Relaxed structures from a DFT study of AlHCl2 adsorbed on Al-terminated Ni2Al3(10-11)

They can include metastable forms and reference structures, such as a clean host or a free molecule. Learned potentials proposed many of the starting structures, and made any amorphous part.

A slab (Al61Cl2HNi30), relaxed in rev-vdW-DF2 with the first 50 atoms held:
94
Lattice="11.7163 0 0 -5.5533 10.3166 0 0 0 25" pbc="T T F"
Al 5.361 1.13 6
Al 1.908 3.193 6
Al -1.546 5.256 6
Al 6.716 7.32 6
Al 3.262 9.383 6
Al 2.685 0.572 6.107
Al 8.154 1.882 6.054
Al -0.769 2.635 6.107
Al 4.7 3.946 6.054
Al 7.493 4.698 6.107
Al 1.246 6.009 6.054
Al 4.039 6.762 6.107
Al -2.208 8.072 6.054
Al 0.585 8.825 6.107
Al 6.055 10.136 6.054
Ni 9.837 0.777 7.418
Ni 6.383 2.841 7.418
Ni 2.929 4.904 7.418
Ni -0.524 6.967 7.418
Ni -3.978 9.031 7.418
Ni 7.162 0.221 7.528
Ni 3.708 2.284 7.528
Ni 0.254 4.348 7.528
Ni -3.2 6.411 7.528
Ni 5.063 8.474 7.528
Al 2.598 0.427 8.839
Al -0.856 2.49 8.839
Al 7.407 4.553 8.839
Al 3.953 6.617 8.839
Al 0.499 8.68 8.839
Al 5.391 1.179 8.892
Al 8.184 1.932 8.946
Al 1.937 3.243 8.892
Al 4.73 3.995 8.946
Al -1.517 5.306 8.892
Al 1.276 6.059 8.946
Al 6.746 7.369 8.892
Al -2.178 8.122 8.946
Al 3.292 9.433 8.892
Al 6.085 10.185 8.946
Ni 7.074 0.074 10.257
Ni 3.62 2.138 10.257
Ni 0.166 4.201 10.257
Ni -3.287 6.264 10.257
Ni 4.975 8.328 10.257
Ni 0.945 1.582 10.366
Ni 9.207 3.645 10.366
Ni 5.753 5.708 10.366
Ni 2.299 7.771 10.366
Ni -1.155 9.835 10.366
Al 4.653 3.864 11.646
Al 1.19 5.923 11.629
Al -2.252 7.987 11.65
Al 6.005 10.055 11.64
Al 2.609 0.443 11.71
Al 8.097 1.791 11.67
Al -0.845 2.502 11.7
Al 7.41 4.57 11.71
Al 3.963 6.64 11.701
Al 3.336 9.474 11.742
Al 5.412 1.24 11.757
Al 1.96 3.283 11.773
Al -1.498 5.336 11.763
Al 6.772 7.412 11.77
Al 0.534 8.737 11.761
Ni 0.841 1.391 13.197
Ni 9.102 3.472 13.188
Ni 5.635 5.555 13.185
Ni -0.493 7.017 13.236
Ni 2.177 7.579 13.163
Ni -1.239 9.66 13.218
Ni 9.871 0.88 13.257
Ni 6.447 2.913 13.285
Ni 2.988 4.989 13.261
Ni -3.941 9.115 13.275
Al -0.705 2.717 14.441
Al 4.564 3.692 14.413
Al 1.08 5.711 14.404
Al 4.063 6.886 14.444
Al -2.36 7.826 14.436
Al 3.128 9.425 14.416
Al 5.827 9.838 14.398
Al 2.728 0.625 14.456
Al 5.394 1.101 14.498
Al 1.936 3.156 14.478
Al 7.507 4.761 14.462
Al -1.579 5.242 14.465
Al 6.703 7.303 14.475
Al 8.089 1.759 14.577
Al 0.554 8.689 14.598
H 5.439 0.999 16.253
Al 1.162 10.205 16.644
Cl 8.185 1.7 16.946
Cl 0.909 9.481 18.632

A slab (Al61Cl2HNi30), relaxed in rev-vdW-DF2 with the first 50 atoms held:
94
Lattice="11.7163 0 0 -5.5533 10.3166 0 0 0 25" pbc="T T F"
Al 5.361 1.13 6
Al 1.908 3.193 6
Al -1.546 5.256 6
Al 6.716 7.32 6
Al 3.262 9.383 6
Al 2.685 0.572 6.107
Al 8.154 1.882 6.054
Al -0.769 2.635 6.107
Al 4.7 3.946 6.054
Al 7.493 4.698 6.107
Al 1.246 6.009 6.054
Al 4.039 6.762 6.107
Al -2.208 8.072 6.054
Al 0.585 8.825 6.107
Al 6.055 10.136 6.054
Ni 9.837 0.777 7.418
Ni 6.383 2.841 7.418
Ni 2.929 4.904 7.418
Ni -0.524 6.967 7.418
Ni -3.978 9.031 7.418
Ni 7.162 0.221 7.528
Ni 3.708 2.284 7.528
Ni 0.254 4.348 7.528
Ni -3.2 6.411 7.528
Ni 5.063 8.474 7.528
Al 2.598 0.427 8.839
Al -0.856 2.49 8.839
Al 7.407 4.553 8.839
Al 3.953 6.617 8.839
Al 0.499 8.68 8.839
Al 5.391 1.179 8.892
Al 8.184 1.932 8.946
Al 1.937 3.243 8.892
Al 4.73 3.995 8.946
Al -1.517 5.306 8.892
Al 1.276 6.059 8.946
Al 6.746 7.369 8.892
Al -2.178 8.122 8.946
Al 3.292 9.433 8.892
Al 6.085 10.185 8.946
Ni 7.074 0.074 10.257
Ni 3.62 2.138 10.257
Ni 0.166 4.201 10.257
Ni -3.287 6.264 10.257
Ni 4.975 8.328 10.257
Ni 0.945 1.582 10.366
Ni 9.207 3.645 10.366
Ni 5.753 5.708 10.366
Ni 2.299 7.771 10.366
Ni -1.155 9.835 10.366
Al 8.094 1.812 11.642
Al -2.241 7.987 11.642
Al 6.005 10.052 11.639
Al 2.618 0.457 11.714
Al -0.839 2.521 11.713
Al 1.967 3.293 11.734
Al 4.634 3.859 11.685
Al 7.414 4.575 11.713
Al 1.201 5.91 11.685
Al 0.513 8.696 11.713
Al 5.421 1.223 11.764
Al -1.494 5.354 11.765
Al 3.977 6.658 11.757
Al 6.787 7.41 11.752
Al 3.307 9.49 11.752
Ni 0.826 1.381 13.189
Ni 9.102 3.461 13.192
Ni 5.652 5.535 13.192
Ni 2.195 7.6 13.193
Ni -1.266 9.654 13.195
Ni 9.88 0.883 13.255
Ni 6.396 2.951 13.303
Ni 2.979 4.986 13.272
Ni -0.432 7.03 13.303
Ni -3.905 9.117 13.253
Al 7.961 1.61 14.406
Al 1.905 3.184 14.384
Al 6.72 7.309 14.438
Al -2.355 7.773 14.406
Al 3.251 9.381 14.437
Al 5.874 9.831 14.399
Al 2.704 0.635 14.476
Al 5.286 1.163 14.451
Al -0.72 2.684 14.475
Al 7.561 4.784 14.454
Al -1.483 5.205 14.453
Al 0.63 8.927 14.452
Al 4.583 3.825 14.632
Al 1.196 5.846 14.632
Al 4.072 6.814 14.579
Cl 4.592 4.065 17.002
Cl 1.403 5.969 17.002
Al 3.738 6.257 17.033
H 4.049 6.776 18.504

A slab (Al61Cl2HNi30), relaxed in rev-vdW-DF2 with the first 50 atoms held:
94
Lattice="11.7163 0 0 -5.5533 10.3166 0 0 0 25" pbc="T T F"
Al 5.361 1.13 6
Al 1.908 3.193 6
Al -1.546 5.256 6
Al 6.716 7.32 6
Al 3.262 9.383 6
Al 2.685 0.572 6.107
Al 8.154 1.882 6.054
Al -0.769 2.635 6.107
Al 4.7 3.946 6.054
Al 7.493 4.698 6.107
Al 1.246 6.009 6.054
Al 4.039 6.762 6.107
Al -2.208 8.072 6.054
Al 0.585 8.825 6.107
Al 6.055 10.136 6.054
Ni 9.837 0.777 7.418
Ni 6.383 2.841 7.418
Ni 2.929 4.904 7.418
Ni -0.524 6.967 7.418
Ni -3.978 9.031 7.418
Ni 7.162 0.221 7.528
Ni 3.708 2.284 7.528
Ni 0.254 4.348 7.528
Ni -3.2 6.411 7.528
Ni 5.063 8.474 7.528
Al 2.598 0.427 8.839
Al -0.856 2.49 8.839
Al 7.407 4.553 8.839
Al 3.953 6.617 8.839
Al 0.499 8.68 8.839
Al 5.391 1.179 8.892
Al 8.184 1.932 8.946
Al 1.937 3.243 8.892
Al 4.73 3.995 8.946
Al -1.517 5.306 8.892
Al 1.276 6.059 8.946
Al 6.746 7.369 8.892
Al -2.178 8.122 8.946
Al 3.292 9.433 8.892
Al 6.085 10.185 8.946
Ni 7.074 0.074 10.257
Ni 3.62 2.138 10.257
Ni 0.166 4.201 10.257
Ni -3.287 6.264 10.257
Ni 4.975 8.328 10.257
Ni 0.945 1.582 10.366
Ni 9.207 3.645 10.366
Ni 5.753 5.708 10.366
Ni 2.299 7.771 10.366
Ni -1.155 9.835 10.366
Al 8.104 1.794 11.623
Al 4.66 3.863 11.634
Al 1.197 5.926 11.643
Al -2.259 7.993 11.641
Al 6.002 10.06 11.633
Al 2.598 0.447 11.709
Al -0.829 2.523 11.735
Al 7.424 4.593 11.738
Al 3.971 6.624 11.706
Al 0.51 8.7 11.709
Al 5.409 1.214 11.766
Al 1.977 3.28 11.76
Al -1.491 5.356 11.772
Al 6.756 7.423 11.765
Al 3.316 9.464 11.759
Ni 9.879 0.833 13.225
Ni 6.417 2.905 13.237
Ni 9.101 3.46 13.167
Ni -0.468 7.058 13.244
Ni 2.205 7.593 13.188
Ni -1.271 9.659 13.201
Ni 0.795 1.383 13.257
Ni 2.977 4.991 13.253
Ni 5.648 5.481 13.255
Ni -3.922 9.117 13.252
Al 2.729 0.69 14.447
Al 7.994 1.61 14.377
Al 1.777 3.233 14.442
Al 4.473 3.601 14.39
Al 1.119 5.8 14.442
Al 4.118 6.854 14.445
Al -2.35 7.809 14.427
Al 5.859 9.777 14.386
Al 5.37 1.091 14.473
Al -1.487 5.245 14.484
Al 6.792 7.237 14.453
Al 0.609 8.862 14.472
Al 3.225 9.374 14.465
Al -0.856 2.588 14.589
Al 7.508 4.62 14.585
H 7.667 4.251 16.287
Al -2.37 4.605 16.758
Cl 10.165 2.396 16.899
Cl -2.549 5.352 18.739

A slab (Al61Cl2HNi30), relaxed in rev-vdW-DF2 with the first 50 atoms held:
94
Lattice="11.7163 0 0 -5.5533 10.3166 0 0 0 25" pbc="T T F"
Al 5.361 1.13 6
Al 1.908 3.193 6
Al -1.546 5.256 6
Al 6.716 7.32 6
Al 3.262 9.383 6
Al 2.685 0.572 6.107
Al 8.154 1.882 6.054
Al -0.769 2.635 6.107
Al 4.7 3.946 6.054
Al 7.493 4.698 6.107
Al 1.246 6.009 6.054
Al 4.039 6.762 6.107
Al -2.208 8.072 6.054
Al 0.585 8.825 6.107
Al 6.055 10.136 6.054
Ni 9.837 0.777 7.418
Ni 6.383 2.841 7.418
Ni 2.929 4.904 7.418
Ni -0.524 6.967 7.418
Ni -3.978 9.031 7.418
Ni 7.162 0.221 7.528
Ni 3.708 2.284 7.528
Ni 0.254 4.348 7.528
Ni -3.2 6.411 7.528
Ni 5.063 8.474 7.528
Al 2.598 0.427 8.839
Al -0.856 2.49 8.839
Al 7.407 4.553 8.839
Al 3.953 6.617 8.839
Al 0.499 8.68 8.839
Al 5.391 1.179 8.892
Al 8.184 1.932 8.946
Al 1.937 3.243 8.892
Al 4.73 3.995 8.946
Al -1.517 5.306 8.892
Al 1.276 6.059 8.946
Al 6.746 7.369 8.892
Al -2.178 8.122 8.946
Al 3.292 9.433 8.892
Al 6.085 10.185 8.946
Ni 7.074 0.074 10.257
Ni 3.62 2.138 10.257
Ni 0.166 4.201 10.257
Ni -3.287 6.264 10.257
Ni 4.975 8.328 10.257
Ni 0.945 1.582 10.366
Ni 9.207 3.645 10.366
Ni 5.753 5.708 10.366
Ni 2.299 7.771 10.366
Ni -1.155 9.835 10.366
Al 8.104 1.799 11.637
Al 4.64 3.876 11.645
Al 6.023 10.051 11.644
Al 2.612 0.45 11.719
Al -0.837 2.518 11.714
Al 7.425 4.588 11.717
Al -1.482 5.359 11.723
Al 1.183 5.923 11.685
Al 3.961 6.639 11.717
Al -2.258 7.971 11.688
Al 0.521 8.712 11.74
Al 5.408 1.234 11.75
Al 1.966 3.286 11.77
Al 6.767 7.416 11.77
Al 3.334 9.474 11.754
Ni 0.831 1.403 13.203
Ni 9.082 3.444 13.189
Ni 5.649 5.526 13.195
Ni -0.474 7.054 13.246
Ni 2.205 7.597 13.198
Ni -1.259 9.671 13.17
Ni 9.913 0.865 13.26
Ni 6.421 2.944 13.254
Ni 2.937 5.019 13.316
Ni -3.881 9.088 13.31
Al 5.328 1.14 14.436
Al 7.961 1.562 14.391
Al 4.509 3.686 14.412
Al -1.578 5.269 14.366
Al 3.286 9.366 14.443
Al 5.915 9.834 14.41
Al 2.722 0.659 14.468
Al -0.75 2.72 14.471
Al 1.835 3.225 14.462
Al 7.526 4.727 14.488
Al 4.117 6.847 14.46
Al 6.803 7.26 14.463
Al 0.645 8.919 14.53
Al 1.102 5.89 14.629
Al -2.219 7.934 14.658
H -1.871 7.971 16.371
Al -0.16 8.26 16.821
Cl 0.863 6.157 17.006
Cl -0.326 9.014 18.803

A slab (Al61Cl2HNi30), relaxed in rev-vdW-DF2 with the first 50 atoms held:
94
Lattice="11.7163 0 0 -5.5533 10.3166 0 0 0 25" pbc="T T F"
Al 5.361 1.13 6
Al 1.908 3.193 6
Al -1.546 5.256 6
Al 6.716 7.32 6
Al 3.262 9.383 6
Al 2.685 0.572 6.107
Al 8.154 1.882 6.054
Al -0.769 2.635 6.107
Al 4.7 3.946 6.054
Al 7.493 4.698 6.107
Al 1.246 6.009 6.054
Al 4.039 6.762 6.107
Al -2.208 8.072 6.054
Al 0.585 8.825 6.107
Al 6.055 10.136 6.054
Ni 9.837 0.777 7.418
Ni 6.383 2.841 7.418
Ni 2.929 4.904 7.418
Ni -0.524 6.967 7.418
Ni -3.978 9.031 7.418
Ni 7.162 0.221 7.528
Ni 3.708 2.284 7.528
Ni 0.254 4.348 7.528
Ni -3.2 6.411 7.528
Ni 5.063 8.474 7.528
Al 2.598 0.427 8.839
Al -0.856 2.49 8.839
Al 7.407 4.553 8.839
Al 3.953 6.617 8.839
Al 0.499 8.68 8.839
Al 5.391 1.179 8.892
Al 8.184 1.932 8.946
Al 1.937 3.243 8.892
Al 4.73 3.995 8.946
Al -1.517 5.306 8.892
Al 1.276 6.059 8.946
Al 6.746 7.369 8.892
Al -2.178 8.122 8.946
Al 3.292 9.433 8.892
Al 6.085 10.185 8.946
Ni 7.074 0.074 10.257
Ni 3.62 2.138 10.257
Ni 0.166 4.201 10.257
Ni -3.287 6.264 10.257
Ni 4.975 8.328 10.257
Ni 0.945 1.582 10.366
Ni 9.207 3.645 10.366
Ni 5.753 5.708 10.366
Ni 2.299 7.771 10.366
Ni -1.155 9.835 10.366
Al 4.655 3.859 11.637
Al 1.188 5.929 11.641
Al -2.246 7.982 11.646
Al 6.002 10.057 11.636
Al 2.614 0.439 11.698
Al 8.091 1.779 11.677
Al -0.854 2.49 11.684
Al 7.408 4.57 11.706
Al 3.964 6.636 11.703
Al 0.515 8.708 11.733
Al 5.406 1.224 11.762
Al 1.961 3.284 11.768
Al -1.496 5.332 11.816
Al 6.767 7.425 11.751
Al 3.326 9.47 11.754
Ni 0.85 1.392 13.187
Ni 9.09 3.483 13.162
Ni 5.629 5.526 13.191
Ni 2.193 7.59 13.188
Ni -3.928 9.142 13.246
Ni -1.261 9.636 13.221
Ni 9.863 0.87 13.263
Ni 6.465 2.898 13.271
Ni 2.992 4.985 13.256
Ni -0.48 7.03 13.291
Al 2.771 0.676 14.44
Al 5.46 1.064 14.446
Al -0.718 2.702 14.402
Al 4.544 3.625 14.39
Al 1.113 5.741 14.418
Al 6.698 7.326 14.434
Al -2.414 7.758 14.41
Al 3.181 9.416 14.438
Al 5.862 9.86 14.394
Al 1.894 3.186 14.467
Al 7.482 4.762 14.489
Al 4.083 6.857 14.454
Al 0.594 8.815 14.515
Al 8.107 1.758 14.621
Al -1.514 5.213 14.605
H 7.383 4.615 16.201
Al 9.04 4.476 16.777
Cl 8.662 2.161 16.919
Cl -2.702 5.204 18.774
